{"compound": "Hg7In2Te10", "space_group": "P-4m2", "method": "PBE", "density [g/cm³]": 6.74, "energy above competing phases [meV/atom]": 39, "cohesive energy [eV/atom]": 1.76, "states at Fermi level [per eV per atom]": 0.07}
{"compound": "LiBaPt", "space_group": "P4/nmm", "method": "r²SCAN+rVV10", "density [g/cm³]": 7.80, "cohesive energy [eV/atom]": 3.92, "states at Fermi level [per eV per atom]": 0.477}
{"compound": "Mg2ZnCl6", "space_group": "Cm", "method": "r²SCAN", "density [g/cm³]": 2.65, "energy above competing phases [meV/atom]": 50, "cohesive energy [eV/atom]": 3.26}
{"compound": "La4N2Te3", "space_group": "C2/m", "method": "r²SCAN", "density [g/cm³]": 6.09, "energy above competing phases [meV/atom]": 33, "cohesive energy [eV/atom]": 5.45}
{"compound": "LiZn2GaO4", "space_group": "I-4", "method": "r²SCAN+rVV10", "density [g/cm³]": 5.08, "energy above competing phases [meV/atom]": 14, "cohesive energy [eV/atom]": 4.37}
{"compound": "Na3NO4", "space_group": "P21", "method": "r²SCAN", "density [g/cm³]": 2.78, "energy above competing phases [meV/atom]": 30, "cohesive energy [eV/atom]": 3.54}
{"compound": "CaLa3H11", "space_group": "Pm-3m", "method": "r²SCAN", "density [g/cm³]": 4.49, "energy above competing phases [meV/atom]": 23, "cohesive energy [eV/atom]": 3.30}
{"compound": "Ca3CrN3H", "space_group": "P63/m", "method": "r²SCAN+rVV10", "density [g/cm³]": 3.21, "energy above competing phases [meV/atom]": -11, "cohesive energy [eV/atom]": 4.50}
{"compound": "Li4OsO6", "space_group": "C2/m", "method": "r²SCAN+rVV10", "density [g/cm³]": 5.15, "energy above competing phases [meV/atom]": 20, "cohesive energy [eV/atom]": 4.65}
{"compound": "tetragonal WSi2", "space_group": "I4/mmm", "method": "PBE", "density [g/cm³]": 9.72, "energy above competing phases [meV/atom]": -250, "cohesive energy [eV/atom]": 6.18, "states at Fermi level [per eV per atom]": 0.08, "expt.": "density 9.88 g/cm³ (tetragonal MoSi2 type)"}
{"compound": "K4Tl16U5O25", "space_group": "Cm", "method": "PBEsol", "density [g/cm³]": 8.66}
{"compound": "Mg3H", "space_group": "P63/m", "method": "r²SCAN", "density [g/cm³]": 1.66, "energy above competing phases [meV/atom]": 214, "cohesive energy [eV/atom]": 1.75, "states at Fermi level [per eV per atom]": 0.30}
{"compound": "Lu3Y3Th2Rh8", "space_group": "Pm-3m", "method": "r²SCAN+rVV10", "density [g/cm³]": 10.84, "energy above competing phases [meV/atom]": 65, "cohesive energy [eV/atom]": 6.27, "states at Fermi level [per eV per atom]": 0.59}
{"compound": "Zr6Au2O", "space_group": "I4/mmm", "method": "PBE", "density [g/cm³]": 9.09, "energy above competing phases [meV/atom]": -10, "cohesive energy [eV/atom]": 6.05, "states at Fermi level [per eV per atom]": 0.67}
{"compound": "CdTh(AsO4)2", "space_group": "I-4m2", "method": "r²SCAN+rVV10", "density [g/cm³]": 6.30, "energy above competing phases [meV/atom]": -3, "cohesive energy [eV/atom]": 5.22, "expt.": "Cd0.5Th0.5AsO4 (alloy, zircon, I41/amd): density 6.29 g/cm³ (directly measured density)"}
{"compound": "Y4Ni4I", "space_group": "Immm", "method": "r²SCAN+rVV10", "density [g/cm³]": 6.26, "cohesive energy [eV/atom]": 4.73, "states at Fermi level [per eV per atom]": 0.524}
{"compound": "Lu2HgS4", "space_group": "P-1", "method": "r²SCAN+rVV10", "density [g/cm³]": 6.57, "energy above competing phases [meV/atom]": 38, "cohesive energy [eV/atom]": 4.88}
{"compound": "Na3VO4", "space_group": "P-43n", "method": "r²SCAN", "density [g/cm³]": 2.77, "cohesive energy [eV/atom]": 4.70, "expt.": "Na3VO4 (cubic): density 2.722 g/cm³"}
{"compound": "ScMg3", "space_group": "I-43m", "method": "PBE", "density [g/cm³]": 2.09, "energy above competing phases [meV/atom]": 37, "cohesive energy [eV/atom]": 2.15, "states at Fermi level [per eV per atom]": 0.77}
{"compound": "SrCaHg2O4", "space_group": "R-3m", "method": "LDA", "density [g/cm³]": 7.00}
{"compound": "ThRhP", "space_group": "P-6m2", "method": "r²SCAN", "density [g/cm³]": 10.27, "energy above competing phases [meV/atom]": 7, "cohesive energy [eV/atom]": 6.37, "states at Fermi level [per eV per atom]": 0.31}
{"compound": "TlICl", "space_group": "I4/mmm", "method": "r²SCAN+rVV10", "density [g/cm³]": 5.69, "cohesive energy [eV/atom]": 2.50}
{"compound": "La2MgSnO6", "space_group": "R-3", "method": "r²SCAN", "density [g/cm³]": 6.66, "energy above competing phases [meV/atom]": 14, "cohesive energy [eV/atom]": 6.05}
{"compound": "Li2CaO2", "space_group": "Pnma", "method": "r²SCAN", "density [g/cm³]": 2.88, "energy above competing phases [meV/atom]": 123, "cohesive energy [eV/atom]": 4.54}
{"compound": "Sc5Si6", "space_group": "Cmmm", "method": "r²SCAN", "density [g/cm³]": 3.34, "energy above competing phases [meV/atom]": 29, "cohesive energy [eV/atom]": 5.14, "states at Fermi level [per eV per atom]": 0.37}
{"compound": "LaIrGa2Si", "space_group": "I4mm", "method": "r²SCAN", "density [g/cm³]": 8.50, "energy above competing phases [meV/atom]": 60, "cohesive energy [eV/atom]": 5.08, "states at Fermi level [per eV per atom]": 0.51}
{"compound": "Ba2ThO4", "space_group": "Pbam", "method": "PBEsol", "density [g/cm³]": 7.22}
{"compound": "TaReO6", "space_group": "Cm", "method": "r²SCAN+rVV10", "density [g/cm³]": 7.09, "energy above competing phases [meV/atom]": 26, "cohesive energy [eV/atom]": 6.45}
{"compound": "BaAuBi", "space_group": "P-6m2", "method": "r²SCAN+rVV10", "density [g/cm³]": 9.23, "energy above competing phases [meV/atom]": 27, "cohesive energy [eV/atom]": 3.75, "states at Fermi level [per eV per atom]": 0.09}
{"compound": "LiScTe2", "space_group": "P-3m1", "method": "r²SCAN+rVV10", "density [g/cm³]": 4.99, "cohesive energy [eV/atom]": 4.11}
{"compound": "NpCu6Si2", "space_group": "P4/mmm", "method": "r²SCAN", "density [g/cm³]": 8.92, "cohesive energy [eV/atom]": 4.35}
{"compound": "LiZnVS4", "space_group": "I-4", "method": "r²SCAN+rVV10", "density [g/cm³]": 2.76, "cohesive energy [eV/atom]": 3.88}